DFT-r2SCAN predicts that a two-dimensional crystal of TiTe2 (remark: without LO-TO splitting) has a highest phonon wavenumber at q = 0 (without LO–TO splitting) of 269 cm⁻¹.

DFT-PBE predicts that hexagonal LuSi2 (remark: without LO-TO splitting) has a highest phonon wavenumber at q = 0 (without LO–TO splitting) of 402 cm⁻¹.